Computed values

Formula	Symmetry	System	Functional	Remark	Result
ZnHgMg2S4	#160	R3m-type order, 10% pairs of dissimilar atoms	r2SCAN meta-GGA	-	formation energy -1.1 eV/atom
GaIrTiBe	#216	-	DFT-LDA	-	hole mass (harmonic mean over directions) 0.547 m_e
SnInCu	#129	-	PET-OMAD-S (machine-learned potential)	-	volume 21 Å³/atom
Zn2Cd2SSe2Te	Amm2	-	HSE06 hybrid DFT	doubtful: it includes the strain energy of another functional's geometry	formation energy -0.7 eV/atom
MoPb3O6	#12	-	DFT (PBEsol)	-	calculated smallest direct gap 0.832 eV
Bi2Sb2STe5	#160	uniaxially strained by +2% along [11-20]	r2SCAN+D3(BJ)	-	mean electron effective mass 0.22 m_e
K5CsSb2	#156	-	PET-OMAD-S (machine-learned potential)	-	formation energy -0.4 eV/atom
TiNi7	P-6m2	-	EAM (force field)	-	lowest optical phonon at the zone centre (negative if imaginary) 125.2 cm⁻¹
GaIn2P2As	#71	under 20 GPa pressure	r2SCAN meta-GGA	-	lattice constant a 3.576 Å; lattice constant b 5.147 Å; lattice constant c 11.13 Å; density 7.072 g/cm³; mean distance to the nearest neighbour 2.522 Å; shortest distance from In to its first shell of neighbours 2.590 Å
WTiCo8Al2	P3m1	-	EAM (force field)	-	bulk modulus 153 GPa
Pb3Sn2Se5	I4/mmm	-	r2SCAN meta-GGA	-	formation energy -0.6 eV/atom
GaRh2Mn	#139	-	DFT (PBEsol)	-	net magnetic moment 1.0 μB/atom
Cu2ZnTiS2Se2	Fmm2	-	r2SCAN meta-GGA	-	mean electron effective mass 1.17 m_e
Pb5S3Se2	#71	-	evGW0@PBEsol	-	calculated smallest direct gap 0.455 eV
InZrN2	Fd-3m	-	MACE-MPA-0 (machine-learned potential)	-	transverse speed of sound in a polycrystal 2.622 km/s; elastic Debye temperature 372.3 K
GaInNi4Ti2	#123	-	DFT (PBEsol)	-	density of states within about 0.2 eV of the Fermi level 1.021 states/eV per atom; shear modulus (Hill average) 51.15 GPa; Young's modulus (Hill average) 139.2 GPa; elastic constant C11 250.7 GPa; elastic constant C12 108.7 GPa; elastic constant C13 147.4 GPa
Co4NiCu5	Cm	-	EAM (force field)	-	bulk modulus 136 GPa
Sn8Ni	#189	-	r2SCAN meta-GGA	-	density of states within about 0.2 eV of the Fermi level 0.426 states/eV per atom
ZrHfSe6	#6	constrained to the HfZrS6 lattice	LAK	-	density of states within about 0.2 eV of the Fermi level 0.154 states/eV per atom
rock-salt mercury sulfide	#225	-	DFT-LDA	-	density of states within about 0.2 eV of the Fermi level 0.457 states/eV per atom; mean Fermi velocity 6.403 10⁵ m/s; shear modulus (Hill average) 21.82 GPa; Young's modulus (Hill average) 60.65 GPa; energy relative to the P3221 structure 91.79 meV/atom; Poisson's ratio (Hill average) 0.390
Ni5Fe	#47	strained +3.38% in shear between [001] and [010]	DFT (PBEsol)	-	net magnetic moment 1.0 μB/atom
TiIrCo4	F-43m	-	PET-OMat-S (machine-learned potential)	-	longitudinal speed of sound in a polycrystal 5.433 km/s; transverse speed of sound in a polycrystal 2.833 km/s; elastic Debye temperature 409.6 K
LiNbFeSn	F-43m	+1% biaxial strain in the (001) plane, other dimensions held	optB86b-vdW	-	energy relative to the unstrained cell 3.023 meV/atom; mean in-plane stress, positive in tension 3.293 GPa
La3Au2	I4/mmm	-	SevenNet-l3i5 (machine-learned potential)	doubtful: it relaxed to a cell whose proportions differ from the given one's by over 8%	bulk modulus 45 GPa
Na4SO5	I4	-	DFT (PBEsol)	-	formation energy -1.5 eV/atom
AlMn6Ge	#187	-	PBEsol+DMFT	not the ground state	calculated band gap 0.0 eV
AgAu2Pb	Cmc21	-	HSE06 hybrid DFT	-	calculated band gap 0.0 eV
Ag4Mo	#87	-	EAM (force field)	-	shear modulus (Hill average) 32.82 GPa; Young's modulus (Hill average) 89.05 GPa; elastic constant C11 139.3 GPa; elastic constant C12 81.78 GPa; elastic constant C13 91.27 GPa; elastic constant C33 125.2 GPa
dizirconium silicide (Zr2Si)	#140	uniaxial strain ∥ [001]: +1.5%, transverse dimensions constant	r2SCAN meta-GGA	-	density of states within about 0.2 eV of the Fermi level 0.503 states/eV per atom; energy relative to the unstrained cell 3.370 meV/atom; uniaxial stress, positive in tension 3.619 GPa
Ti6Ge2Pt	P-62m	-	r2SCAN-L	-	formation energy -0.6 eV/atom
orthorhombic aluminum tungstate	-	-	HSE06 hybrid DFT	-	calculated smallest direct gap 6.194 eV
CsNpCuS3	Cmcm	+1% uniaxial strain along [010]	DFT (PBEsol)	-	density of states within about 0.4 eV of the Fermi level 0.997 states/eV per atom; spin polarisation near the Fermi level 99.99 %; largest spin moment on one atom 2.921 μB; energy relative to the unstrained cell 0.291 meV/atom; uniaxial stress, positive in tension 0.408 GPa